Computed values

1. Li2GeF6 (P42/mnm): r2SCAN+rVV10 shear modulus μ 36 GPa, elastic modulus (E) 91 GPa
2. RbCu2TaTe4 (Ama2, No. 40): r2SCAN+rVV10 shear modulus μ 9 GPa, elastic modulus (E) 25 GPa
3. SmPt2Si2 (P4/nmm): r²SCAN shear modulus μ 51 GPa, elastic modulus (E) 138 GPa
4. AgMg2InS4 (Cm, No. 8): r²SCAN shear modulus μ 17 GPa, elastic modulus (E) 47 GPa
5. AgCu2TaS4 (P-42m, No. 111): r2SCAN+rVV10 shear modulus μ 20 GPa, elastic modulus (E) 51 GPa